Simulation summary

[HSE06-D3(BJ)//r2SCAN+rVV10] amorphous HfO2 surface with an OH density of 6.7 nm⁻², reaction O-[C3H9Si]* + HfI4 → O-HfI3* + [C3H9Si]I at a full inhibitor layer of (dimethylamino)trimethylsilane (bound by SiMe3(NMe2) + H* → SiC3H9* + C2H7N; 2.5 per nm²), 1.19 nm² surface unit cell (remark: not checked against measurements; one patch of a glass that a learned potential made): transition-state energy (relative to the separated reactants) = 0.76 eV, activation barrier (from the adsorbed state) = 2.32 eV, reaction energy (from the separated reactants to the adsorbed products) = -1.13 eV, reaction energy (from the separated reactants to the separated products) = -1.63 eV
[transition-state theory on r2SCAN+rVV10] Ru (0001), bare, reaction CH3S* + H2 → MeSH + H* at a full inhibitor layer of methanethiol (bound by MeSH → CH3S* + ½ H2; 6.3 per nm²), supercell area 1.57 nm², p_gas = 10 Pa (remark: this method missed its lab check on layers' densities and losses): Arrhenius activation energy of the reaction from the adsorbed state (250 °C) = 0.65 eV, log10 of the prefactor of the reaction from the adsorbed state in s⁻¹ (250 °C) = 12.7, log10 of the rate constant of the reaction from the adsorbed state in s⁻¹ (250 °C) = 6.4, log10 of the reverse rate constant in s⁻¹ (250 °C) = 11.3, Arrhenius activation energy of desorption of the gaseous product (250 °C) = 1.01 eV, log10 of the prefactor of desorption of the gaseous product in s⁻¹ (250 °C) = 17.2
[rev-vdW-DF2//r2SCAN+rVV10] bare TiN(100), reaction [C2H3O2]* + RuCpEt(CO)2 → [C2H3O2]Ru(C5H5)Et(CO)* + CO (RuCpEt(CO)2 = dicarbonyl(cyclopentadienyl)(ethyl)ruthenium) at a full inhibitor layer of acetic acid (bound by AcOH → C2H3O2* + ½ H2; 5.6 per nm²), less one molecule per cell,, 1.78 nm² cell (remark: not checked against measurements; from a constrained structure, not a true saddle): transition-state energy (relative to the separated reactants) = 2.65 eV, activation barrier (from the adsorbed state) = 3.68 eV
[transition-state theory on r2SCAN+rVV10] bare Cu(111), reaction SiH2(NEt2)2 → C8H21N2Si* + H* (by C-H scission; SiH2(NEt2)2 = bis(diethylamino)silane) at a full inhibitor layer of aniline (bound by aniline → C6H6N* + ½ H2; 5.4 per nm²), less one molecule per cell,, 1.48 nm² cell, gas at 10 Pa (remark: not checked against measurements; with estimated vibrations): Arrhenius activation energy of the reaction from the adsorbed state (250 °C) = 1.95 eV, log10 of the prefactor of the reaction from the adsorbed state in s⁻¹ (250 °C) = 12.2, log10 of the rate constant of the reaction from the adsorbed state in s⁻¹ (250 °C) = -6.5, log10 of the reverse rate constant in s⁻¹ (250 °C) = 8.7, log10 of the reaction probability per collision (250 °C) = -20.9
[transition-state theory on r2SCAN+rVV10] W (110), bare, reaction Mo(CO)6 → Mo(CO)5* + CO* at a full inhibitor layer of aniline (bound by aniline → C6H6N* + ½ H2; 2.7 per nm²), less one molecule per cell,, supercell area 1.48 nm², p_gas = 10 Pa (remark: not checked against measurements; an upper limit; other bonds change too; with estimated vibrations): log10 of the net rate per site in s⁻¹, ignoring competing reactions (150 °C) = 4.2, log10 of the net rate per site in s⁻¹, ignoring competing reactions (250 °C) = 4.2, log10 of the net rate per site in s⁻¹, ignoring competing reactions (350 °C) = 4.1
[transition-state theory on rev-vdW-DF2//r2SCAN+rVV10] methylated amorphous SiO2 with 2.8 Si-CH3/nm² and 1.4 OH/nm² (model of SiOCH), reaction O-H* + Ru(tmm)(CO)3 → O-Ru(CO)3(tmm·H)* (Ru(tmm)(CO)3 = tricarbonyl(trimethylenemethane)ruthenium) at a full inhibitor layer of 1,3-diisopropylimidazol-2-ylidene (bound by IiPr + H* → C9H17N2*; 0.7 per nm²), supercell area 1.45 nm², p_gas = 10 Pa (remark: not checked against measurements; one patch of a glass that a learned potential made; the product can fall back, so it assumes a further step that takes 1 s; the slab may have a lower form; with estimated vibrations): log10 of the net rate per site in s⁻¹, ignoring competing reactions (150 °C) = -29.0, log10 of the net rate per site in s⁻¹, ignoring competing reactions (250 °C) = -26.1, log10 of the net rate per site in s⁻¹, ignoring competing reactions (350 °C) = -24.2